First-principles data

1. CaPdAl intermetallic in P-62m, No. 189: r2SCAN meta-GGA electric field gradient V_zz at Ca 1.93 ×10²¹ V/m², Ca-site field-gradient asymmetry parameter 0.83, unsigned quadrupole coupling constant (QCC) of Ca 1.91 MHz, highest NQR transition frequency for Ca 0.378 MHz, electric field gradient V_zz at Al 1.32 ×10²¹ V/m², Al-site field-gradient asymmetry parameter 0.59
2. Ca3LaZn8 intermetallic in P3m1, No. 156: r2SCAN meta-GGA ρ × λ (worst axis) 32.7 ×10⁻¹⁶ Ω m²